First-principles data

formula; symmetry; system; measured; method; remark; surface energy σ [J m⁻²]
InNa5S4(100); P21/m, #11; 13.4-Å-thick slab; -; DFT-LDA; doubtful: it includes the strain energy of another functional's geometry; 0.49
Cd2Au4Ca(100); I4/mmm, #139; 10.6-Å-thick slab; -; HSE06 hybrid DFT; doubtful: it includes the strain energy of another functional's geometry; 0.98
Ni3Pt2Co(010); Cm, #8; 7.9-Å-thick slab; -; EAM (force field); -; 2.52
GaZn2Hf2(100); P4/mbm, #127; 12.8-Å-thick slab; -; DFT (PBEsol); -; 1.91
Ga5Ge(100); Cmmm, #65; 11.7-Å-thick slab; -; DFT (PBEsol); -; 0.53
Sn4CoFe(100); I422, #97; 9.5-Å-thick slab; -; PET-OMat-S (machine-learned potential); -; 0.71
Ru2VNb(110); P4/mmm, #123; 4.1-Å-thick slab; -; DFT (PBEsol); -; 2.85
Au2SnSb; R-3m; (11-20) surface, 14.2 Å film; -; DFT (PBEsol); -; 0.75
Cd5S3SeTe(010); Imm2, #44; 8.5-Å-thick slab; -; BEEF-vdW; doubtful: it includes the strain energy of another functional's geometry; 0.33
PtCaP(11-20); P-6m2, #187; 4.0-Å-thick slab; -; SevenNet-l3i5 (machine-learned potential); -; 0.91
SnPb3S4(010); C2/m, #12; 4.1-Å-thick slab; -; MACE-MPA-0 (machine-learned potential); -; 0.12
AlAuTa2(110); P4/mmm, #123; 8.1-Å-thick slab; -; r2SCAN meta-GGA; -; 2.15
Cd2SiO4; Fddd; (001) surface, 11.8 Å film; -; r2SCAN+D3(BJ)-ATM; doubtful: it includes the strain energy of another functional's geometry; 1.11
Hf2S3(11-20); R-3, #148; 12.1-Å-thick slab; -; DFT (PBEsol); -; 0.92
NbCuO3(010); P-1, #2; 13.5-Å-thick slab; -; DFT (PBEsol); -; 0.72
Pb3Ca5(10-11); P63/mcm, #193; 13.0-Å-thick slab; -; HSE06 hybrid DFT; doubtful: it includes the strain energy of another functional's geometry; 0.58
Zn3CdS4(010); Pmn21, #31; 13.4-Å-thick slab; -; PET-MAD-S 1.6 (machine-learned potential); -; 0.58
HfV6Sn6; P6/mmm; (10-11) surface, 4.1 Å film; -; HSE06 hybrid DFT; doubtful: it includes the strain energy of another functional's geometry; 1.47
VRb2F2Cl4(110); C2/m, #12; 11.2-Å-thick slab; -; CHGNet 0.3.0+D3(BJ) (machine-learned potential); -; 0.15
NiPdLaSb2(100); P4/nmm, #129; 9.1-Å-thick slab; -; PET-OMat-S (machine-learned potential); -; 0.74
Pd(111); -; 4.5-Å-thick slab; Pd (fcc, Fm-3m): mean surface energy 2.1 J/m²; r2SCAN+rVV10; doubtful: it includes the strain energy of another functional's geometry; 1.84
ThSrCl6(10-10); R-3, #148; 5.9-Å-thick slab; -; PET-OMat-S+D3(BJ) (machine-learned potential); -; 0.17
InAl3As3Sb; R3m; (11-20) surface, 8.4 Å film; -; SCAN+rVV10; doubtful: it includes the strain energy of another functional's geometry; 0.74
Mo5V4Ta(110); P4/mmm, #123; 8.7-Å-thick slab; -; HSE06 hybrid DFT; doubtful: it includes the strain energy of another functional's geometry; 2.93
stannite SnFeCu2S4(100); -; 5.4-Å-thick slab; -; DFT (PBEsol); not the ground state; 0.73
Ga2InP3(100); C2, #5; 11.8-Å-thick slab; -; HISS+SOC; doubtful: it includes the strain energy of another functional's geometry; 0.86
CoGe2(100); C2/m, #12; 3.6-Å-thick slab; -; DFT (PBEsol); -; 1.28
InCuAg2Se4(100); I-42m, #121; 7.1-Å-thick slab; -; r2SCAN meta-GGA; -; 0.19
AgPt2(10-11); P-3m1, #164; 13.6-Å-thick slab; -; HISS; doubtful: it includes the strain energy of another functional's geometry; 1.73
Pt8In; I4/mmm; (001) surface, 7.9 Å film; -; DFT (PBEsol); -; 2.04
Bi2SbTe(11-20); R-3m, #166; 11.5-Å-thick slab; -; PET-MAD-S 1.6 (machine-learned potential); -; 0.34
RhAsS; P213; (110) surface, 12.2 Å film; -; SG4; doubtful: it includes the strain energy of another functional's geometry; 1.72